DFT results

We ran DFT-PBEsol on a neutral V$_\text{Nb}$ center (site 5 of 5) in TaNb$_{14}$Rh (P4/mmm, no. 123) (supercell size: 32 atoms) and found that its D(E) averaged from about 0.4 eV below to about 0.4 eV above E$_{F}$ is 1.092 states/eV per atom.
When a neutral V$_\text{Ga}$ center (site 2 of 5) in ordered GaAs$_{0.4}$Sb$_{0.6}$ (Cm, no. 8) (supercell size: 30 atoms) is calculated with DFT (LDA), the D(E) averaged from about 0.4 eV below to about 0.4 eV above E$_{F}$ is 0.292 states/eV per atom.
When a neutral Pt-on-Al antisite in SrPtAl2Si (I4mm) (25-atom cell) is calculated with vdW-DF, the D(E) averaged from about 0.4 eV below to about 0.4 eV above E$_{F}$ is 0.346 states/eV per atom.
We ran DFT-r2SCAN on Pd$_{3}$Bi$_{2}$MnO$_{8}$ (P$\bar{1}$, no. 2) and found that its D(E) averaged from about 0.4 eV below to about 0.4 eV above E$_{F}$ is 0.166 states/eV per atom, its spin polarization near the Fermi level is 13.86 % and its highest spin magnetic moment among all atomic sites is 2.716 Bohr magnetons.
When corundum-type Ti2O3 (R-3c) is calculated with DFT-r2SCAN, the D(E) averaged from about 0.4 eV below to about 0.4 eV above E$_{F}$ is 0.536 states/eV per atom.
We ran optB88-vdW on an Al$_\text{Sn}$ center (next to 1 Ge and 3 Sn) in Sn$_{5}$Ge$_{7}$ (P3, no. 143) (1 out of 15) and found that its D(E) averaged from about 0.4 eV below to about 0.4 eV above E$_{F}$ is 0.142 states/eV per atom.
We ran DFT (LDA) on a Cl$_\text{Se}$ center (site 4 of 4) in TiSnPt$_{2}$Se$_{8}$ (P$\bar{1}$, no. 2) (1 out of 16) and found that its D(E) averaged from about 0.4 eV below to about 0.4 eV above E$_{F}$ is 0.299 states/eV per atom.
When a Hf$_\text{Mo}$ center in V$_{2}$MoCr (Fm$\bar{3}$m, no. 225) (1 out of 8) is calculated with WC, the D(E) averaged from about 0.4 eV below to about 0.4 eV above E$_{F}$ is 1.082 states/eV per atom.
We ran DFT-PBEsol on V$_{12}$MoWMn$_{2}$ (I4/mmm, no. 139) and found that its D(E) averaged from about 0.4 eV below to about 0.4 eV above E$_{F}$ is 1.186 states/eV per atom, its Voigt–Reuss–Hill shear modulus is 45.41 GPa, its VRH-averaged elastic modulus E is 127.6 GPa, its ω$_{max}$(Γ) of the simulation cell is 317.0 cm^-1, its enthalpy of mixing ΔH$_{mix}$ from the P4/mmm end members V$_{6}$MoMn and V$_{6}$WMn is -0.250 meV atom⁻¹ and its Poisson's ratio (Voigt–Reuss–Hill average) is 0.405.
We ran DFT-HSE06 on a Ni$_\text{Pd}$ center in Y$_{3}$Ir$_{2}$Pd (C2/m, no. 12) (1 out of 4) and found that its D(E) averaged from about 0.4 eV below to about 0.4 eV above E$_{F}$ is 0.353 states/eV per atom.
When Hf$_{2}$ZrNi$_{4}$Si$_{4}$ (C2/m, no. 12) is calculated with DFT-PBEsol, the D(E) averaged from about 0.4 eV below to about 0.4 eV above E$_{F}$ is 0.377 states/eV per atom.
When EuMg$_{2}$Sb$_{2}$ (P$\bar{3}$m1, no. 164) is calculated with DFT-PBEsol, the D(E) averaged from about 0.4 eV below to about 0.4 eV above E$_{F}$ is 1.425 states/eV per atom, the spin polarization near the Fermi level is 96.99 % and the highest spin magnetic moment among all atomic sites is 6.879 Bohr magnetons.
When Au$_{4}$Ag$_{2}$Cd$_{3}$ (C2/m, no. 12) is calculated with DFT-PBEsol, the D(E) averaged from about 0.4 eV below to about 0.4 eV above E$_{F}$ is 0.316 states/eV per atom.
When BaZnIn$_{4}$ (Cmcm, no. 63) is calculated with DFT (LDA) (remark: doubtful), the D(E) averaged from about 0.4 eV below to about 0.4 eV above E$_{F}$ is 0.372 states/eV per atom.
When a neutral V$_\text{Ni}$ center (8-fold site) in Ni$_{3}$Si$_{4}$ (P$\bar{1}$, no. 2) (supercell size: 35 atoms) is calculated with DFT-PBEsol, the D(E) averaged from about 0.4 eV below to about 0.4 eV above E$_{F}$ is 0.332 states/eV per atom.
When BaRhPt$_{2}$Ga$_{4}$ (R$\bar{3}$m, no. 166) is calculated with DFT-r2SCAN, the D(E) averaged from about 0.4 eV below to about 0.4 eV above E$_{F}$ is 0.392 states/eV per atom.
When a neutral Fe$_\text{Ti}$ center in TiFe$_{2}$Co$_{5}$ (I4/mmm, no. 139) (supercell size: 32 atoms) is calculated with DFT-PBEsol (remark: doubtful), the D(E) averaged from about 0.4 eV below to about 0.4 eV above E$_{F}$ is 1.047 states/eV per atom, the spin polarization near the Fermi level is -59.96 %, the net μ$_{spin}$ per cell is 49.89 Bohr magnetons and the highest spin magnetic moment among all atomic sites is 2.760 Bohr magnetons.
We ran DFT-HSE06 on a neutral Cu vacancy (14-fold site) in CaCu6As2 (P4/mmm) (36-atom cell) and found that its D(E) averaged from about 0.4 eV below to about 0.4 eV above E$_{F}$ is 0.251 states/eV per atom.
When ordered MoSi$_{0.5}$Ge$_{1.5}$ (Cm, no. 8) is calculated with GAM, the D(E) averaged from about 0.4 eV below to about 0.4 eV above E$_{F}$ is 0.191 states/eV per atom.
When a Bi$_\text{Ge}$ center (site 1 of 5) in Sn$_{3}$Si$_{5}$C$_{3}$Ge$_{5}$ (Pm, no. 6) (1 out of 10) is calculated with HISS, the D(E) averaged from about 0.4 eV below to about 0.4 eV above E$_{F}$ is 0.110 states/eV per atom.
We ran DFT-PBEsol on YHfZn$_{6}$ (P$\bar{6}$m2, no. 187) and found that its D(E) averaged from about 0.4 eV below to about 0.4 eV above E$_{F}$ is 0.419 states/eV per atom.
When NbW$_{3}$S$_{6}$Se$_{2}$ (Amm2, no. 38) is calculated with rVV10, the D(E) averaged from about 0.4 eV below to about 0.4 eV above E$_{F}$ is 0.236 states/eV per atom.
We ran DFT-HSE06 on a Ge$_\text{Ga}$ center (next to 12 Ga) in AgGa$_{7}$ (Fm$\bar{3}$m, no. 225) (1 out of 28) (remark: doubtful) and found that its D(E) averaged from about 0.4 eV below to about 0.4 eV above E$_{F}$ is 0.375 states/eV per atom.
We ran DFT (LDA) on a neutral V$_\text{Zn}$ center (site 2 of 4) in Zn$_{7}$Ga$_{3}$ (P$\bar{1}$, no. 2) (supercell size: 30 atoms) (remark: doubtful) and found that its D(E) averaged from about 0.4 eV below to about 0.4 eV above E$_{F}$ is 0.262 states/eV per atom.
When PdCu$_{4}$In (F$\bar{4}$3m, no. 216) is calculated with HISS, the D(E) averaged from about 0.4 eV below to about 0.4 eV above E$_{F}$ is 0.234 states/eV per atom.
We ran WC on a neutral B interstitial in BaMgGa3 (I-4m2) (25-atom cell) and found that its D(E) averaged from about 0.4 eV below to about 0.4 eV above E$_{F}$ is 0.366 states/eV per atom.
We ran MS-PBEl on Ag$_{6}$InSb (I4/mmm, no. 139) and found that its D(E) averaged from about 0.4 eV below to about 0.4 eV above E$_{F}$ is 0.262 states/eV per atom.
We ran BEEF-vdW on a neutral V$_\text{Ta}$ center in MgTaRh$_{2}$ (I4/mmm, no. 139) (supercell size: 32 atoms) and found that its D(E) averaged from about 0.4 eV below to about 0.4 eV above E$_{F}$ is 0.442 states/eV per atom.
When Hf7Nb12Mo2W7C21 (P1) (middle pair) is calculated with rev-vdW-DF2, the D(E) averaged from about 0.4 eV below to about 0.4 eV above E$_{F}$ is 0.329 states/eV per atom.
When a neutral V$_\text{Ta}$ center in ZrTaSi (P4/nmm, no. 129) (supercell size: 24 atoms) is calculated with DFT-HSE06, the D(E) averaged from about 0.4 eV below to about 0.4 eV above E$_{F}$ is 0.404 states/eV per atom.
We ran HSE06+D3(BJ) on MoReS$_{2}$Te$_{2}$ (P3m1, no. 156) and found that its D(E) averaged from about 0.4 eV below to about 0.4 eV above E$_{F}$ is 0.361 states/eV per atom.
We ran DFT-r2SCAN on a Pd$_\text{Hf}$ center in rock salt hafnium nitride (1 out of 16) and found that its D(E) averaged from about 0.4 eV below to about 0.4 eV above E$_{F}$ is 0.280 states/eV per atom.